otherwise H-covered Si(110), band of the antisymmetric stretch of H bonded to two Si (one mode per cell) at the reacting site after the step SiH3* → SiH* + H2(g) (at two bonded surface atoms (Si-SiH3 and Si-H)), 1.3 nm² cell by rev-vdW-DF2 (remark: the product may have lower forms) => harmonic frequency 1525 cm-1
(101) surface of α-cristobalite SiO2 with 4.9 Q³ silanols/nm², band of the symmetric Si-C stretch of CH3 bonded to Si (mixed with the Si-N stretch of N bonded to two C and Si; one mode per cell) at the reacting site after the step O-H* + SiMe2(NMe2)2 → O-SiMe2(NMe2)* + HNMe2, in-plane cell area of 1.6 nm² by GGA-PBEsol (remark: such values missed their lab check in r2SCAN+rVV10; the product may have lower forms; less sure, as it couples to atoms that were held) => harmonic frequency 567 cm-1
monoclinic HfO2, Ca–N complex (Ca_Hf–N_O), charge +2, at a 3-fold site of O, C1 symmetry, local vibrational mode: the 2nd highest of 2, an asymmetric O-N-O stretch by PBEsol at r2SCAN's lattice (remark: its lab check passed, but had no case like this) => harmonic vibrational frequency 894 cm-1
NH2/NH-terminated amorphous Si3N4 (4.3 NH2/nm², 4.3 NH/nm²), band of the antisymmetric N-H stretch of NH2 bonded to Si (the lower in wavenumber of 2 such; 2 modes per cell), in-plane cell area of 1.2 nm² by r2SCAN+rVV10 (remark: such values missed their lab check in r2SCAN+rVV10; one small patch, and a learned potential made the glass) => intensity-weighted band centre (harmonic) 3564 cm-1, anharmonic frequency (Morse estimate) 3407 cm-1, harmonic wavenumber with deuterium substituted for hydrogen 2624 cm-1
hydroxyl-terminated α-Al2O3(0001) (15.3 μ-OH/nm²), band of the rock of CH3 bonded to Si (mixed with the bend of OH bonded to two Al; the 2nd highest in wavenumber of 3 such; 2 modes per cell) at the reacting site after the step O-H* + SiMe3Cl → O-SiMe3* + HCl, in-plane cell area of 1.4 nm² by GGA-PBEsol (remark: such values missed their lab check in r2SCAN+rVV10; the product may have lower forms) => intensity-weighted band centre (harmonic) 737 cm-1
4H-CSi, Si-on-C antisite defect complexed with vanadium substituting for Si, 4H polytype, charge +2, Cs symmetry, local vibrational mode: the 2nd highest of 5, mostly of atoms other than the defect's Si, in a phonon gap by PBEsol at r2SCAN's lattice (remark: its lab check passed, but had no case like this) => harmonic vibrational frequency 693 cm-1